Simulation summary

[WC] monoclinic silver carbonate, uniaxially strained by -2.4% along [010], zero transverse strain: electron band mass = 0.81 m₀
[PBEsol] ordered Si₂.₅Ge₀.₅N₄ (Pm, No. 6), -1.5% uniaxial strain parallel to [100]: electron band mass = 0.48 m₀